Simulation summary

Cs2KMoBrF5 in I4mm, +3% biaxial strain in the (001) plane, other dimensions held by GAM -> highest spin moment of any atom 2.636 μ_B, strain energy E_s 5.496 meV per atom, mean in-plane stress (negative in compression) 1.292 GPa
GeSi3C3Sn in Cm by DFT-PBEsol -> Hill-averaged shear modulus G_H 105.7 GPa, Hill Young's modulus E_H 256.8 GPa, ν_VRH 0.214, H_V (empirical estimate) 15.96 GPa, isotropic aggregate V_P 7.863 km s⁻¹, S-wave velocity of the polycrystalline material 4.741 km s⁻¹
tetragonal zinc titanium nitride in I-42d, No. 122 by DFT (r2SCAN) (remark: doubtful: two programs disagree under PBEsol) -> κ_lat ⊥ c at room temperature 26.27 W m-1 K-1
tetragonal CdWS4 in I41/a, No. 88 by MACE-MPA-0 (machine-learned potential) -> E_f -0.4 eV atom⁻¹
tetragonal HfTiIr4Zn2 in P4/mmm, No. 123 by DFT-PBEsol -> E_f -0.7 eV atom⁻¹
tetragonal CsK2AsO4 in I-42m, No. 121, 5 GPa by vdW-DF3-opt2 -> V/N 18 Å³ per atom
rhombohedral InGa5AlP7 in R3m, No. 160 by DFT (r2SCAN) -> hole effective mass m_h* harmonically averaged over directions 0.357 m0
CdAs2O6 in P-31m by hybrid DFT (HSE06) -> computed electronic band gap 4.2 eV